Calculations on the (001) surface of ferruccite (NaBF4) (Cmcm) (3.4 Å film) with r2SCAN yield a surface energy of 0.20 J/m2.

Experiment gives Co (β (HCP), P63/mmc) a mean surface energy of 2.1 J/m². Calculations on the (0001) surface plane of hcp Co (No. 194) (8.0 Å thick film) with MEAM (force field) yield a surface energy of 2.10 J/m2.

Calculations on the (111) surface of vacancy-ordered double perovskite Rb2SnBr6 (Fm-3m) (18.4 Å film) with PET-OMat-S (machine-learned potential) yield a surface energy of 0.03 J/m2.

With rSCAN, we obtain for C-site P (P_C) in HfZr3CN3 (No. 156) (site fraction 1/4) an electronic DOS in a window of about ±0.4 eV centered on the Fermi energy of 0.256 states/eV per atom.